crystal & case & functional & remark & E$_b$ relative to 2 free H atoms (positive if bound), at fixed charge q = +2 [eV] \\
\hline
O vacancy with 2 added H atoms near the amorphous SiO$_2$/amorphous InGaZnO$_4$ interface & a-InGaZnO$_4$ side of interface 1, d = 3.3 Å & r2SCAN & one site in one model; includes a wider rearrangement of the stack; a lower structure may be missing; not checked against measurements & 5.01 \\